DFT results

* Al/Mg(0001) (single adatom, B step, triangular microfacet): r2SCAN+rVV10 (remark: the adatom is metastable, as it's lower once it enters or rearranges the surface) energy change on moving from the terrace to the foot of the step -1.020 eV
* single Zr adatom at a close-packed step on the Mo(110) surface: r2SCAN+rVV10 (remark: the slab's magnetism may be an artefact) energy change on moving from the terrace to the foot of the step -0.988 eV
* single Sn adatom at a close-packed step on the Ag(100) surface: RPBE energy change on moving from the terrace to the foot of the step -0.179 eV